## AlSc3O6 (space group R3)
MACE-MPA-0 (machine-learned potential) results
bulk modulus: 178 GPa

## HfSi (space group P63/mmc)
PBEsol results
remark: doubtful
mean Fermi velocity: 5.101 10⁵ m/s

## CrNb (space group Pm-3m, no. 221), fixed TiNb cell
PBEsol results
magnetic moment: 0.00 μB/atom

## α-SnS (space group Pnma), at 1 GPa
r2SCAN+rVV10 results
calculated smallest direct gap: 1.137 eV
observed: SnS (orthorhombic, Pnma) at ambient pressure: smallest direct gap 1.3 eV (approximate)

## GaAl2B2Sb5 (space group R3m, no. 160), -1.5% strain along [0001], no Poisson relaxation
r2SCAN0 results
calculated band gap: 0.99 eV

## Ag2CrInO4 (space group C2/m, no. 12)
optB86b-vdW+U results
remark: not the ground state
largest spin moment on one atom: 2.931 μB

## AlSe (space group C2/m)
HSE06+D3(BJ) results
calculated smallest direct gap: 2.858 eV

## InGaSe2 (space group C2/c)
r2SCAN+rVV10 results
volume: 25.9 Å³/atom

## Au2SbTe (space group P-6m2, no. 187)
PBEsol results
remark: doubtful
mean Fermi velocity: 9.342 10⁵ m/s

## MgLaSc2Pt2 (space group C2/m)
HSE06 results
density of states within about 0.4 eV of the Fermi level: 0.641 states/eV per atom

## Ge7SSe5Te (space group R3m, no. 160)
r²SCAN results
remark: doubtful: it relaxed to a cell whose proportions differ from the given one's by over 8%
hole mass (harmonic mean over directions): 0.444 m_e

## HfTi2SiC4 (space group P3m1, no. 156), +1.6% (0001) biaxial strain, out-of-plane dimension fixed
r2SCAN+D3(BJ)-ATM results
lowest optical phonon at the zone centre (negative if imaginary): 81.62 cm⁻¹